Calculated properties

wurtzite AlN with Li on 8.33% of the cation sites and V on 8.33% of the cation sites, stress-free, one quasi-random Al40Li4V4N48 cell / DFT-PBEsol (remark: not checked against measurements; only r2SCAN+rVV10 found the lowest electronic state) / unit-cell dimension a 3.144 Å / unit-cell edge c 4.939 Å
p(2×2) asymmetric-dimer structure of clean Si₀.₅Ge₀.₅(100), supercell area of 1.22 nm² / HSE06-D3(BJ)//r²SCAN+rVV10 (remark: one random arrangement of the alloy) / highest occupied state of the slab referenced to the vacuum level -5.44 eV / vacuum-referenced conduction band minimum (CBM) of the slab -4.52 eV
Rh(111) + 8.0 H/nm² (adsorbed on the bare surface), cell area 0.75 nm² / r²SCAN+rVV10 (remark: its electronic state is in doubt; r2SCAN+rVV10's magnetism here may be an artefact) / initial mean Bader charge of surface Rh later bonded to 1 added H -0.05 e / mean net atomic charge (Bader) after modification, surface Rh with 1 added H neighbors 0.03 e / starting mean length of the surviving Rh–Rh back bonds at surface Rh to which 1 added H will be bonded 2.668 Å / d_bb(Rh–Rh), mean over intact back bonds, after modification, surface Rh bonded to 1 added H 2.669 Å
gaseous Ru(MeCp)⁻, triplet, anion of: (methylcyclopentadienyl)ruthenium / ωB97X-D3(BJ) (remark: a ground state's spin is unsure) / Hirshfeld charge of the ruthenium atom -0.38 e / sum of Hirshfeld atomic charges over the MeCp ligand -0.62 e / Hirshfeld spin population ρ_spin(Ru) 1.77 / methylcyclopentadienyl Hirshfeld spin population 0.23